Calculated properties

ScGaTe2Se (P21/m)
functional: r²SCAN+rVV10
theoretical density: 5.16 g cm⁻³
energy above the convex hull of competing phases: 11 meV atom⁻¹
cohesive energy (E$_{coh}$): 4.07 eV per atom

CuW2O6 (P1)
functional: r2SCAN meta-GGA
theoretical density: 7.15 g cm⁻³
energy above the convex hull of competing phases: 46 meV atom⁻¹
cohesive energy (E$_{coh}$): 6.11 eV per atom
density of states at the Fermi level: 0.08 per eV per atom

(O$_2$)$_6$Al$_{12}$(F$_2$)F$_{46}$ (P-1)
functional: r²SCAN+rVV10
theoretical density: 2.80 g cm⁻³
energy above the convex hull of competing phases: 15 meV atom⁻¹
cohesive energy (E$_{coh}$): 4.32 eV per atom

Mn$_3$Zn$_2$Ge$_5$ (Cmcm)
functional: r2SCAN meta-GGA
theoretical density: 6.27 g cm⁻³
energy above the convex hull of competing phases: 84 meV atom⁻¹
cohesive energy (E$_{coh}$): 3.22 eV per atom
density of states at the Fermi level: 0.38 per eV per atom

La$_2$SiN$_2$S$_2$ (P-1)
functional: r²SCAN+rVV10
theoretical density: 4.84 g cm⁻³
energy above the convex hull of competing phases: 106 meV atom⁻¹
cohesive energy (E$_{coh}$): 6.10 eV per atom

GeMoO4 (P21/c)
functional: r2SCAN meta-GGA
theoretical density: 6.27 g cm⁻³
energy above the convex hull of competing phases: 62 meV atom⁻¹
cohesive energy (E$_{coh}$): 5.38 eV per atom
density of states at the Fermi level: 0.12 per eV per atom

Sr$_2$TeO$_5$ (C2/c)
functional: r2SCAN meta-GGA
theoretical density: 5.29 g cm⁻³
energy above the convex hull of competing phases: 57 meV atom⁻¹
cohesive energy (E$_{coh}$): 4.79 eV per atom

Fe$_6$Pd (Pmmm)
functional: r2SCAN meta-GGA
theoretical density: 8.47 g cm⁻³
energy above the convex hull of competing phases: 1 meV atom⁻¹
cohesive energy (E$_{coh}$): 4.62 eV per atom
density of states at the Fermi level: 0.43 per eV per atom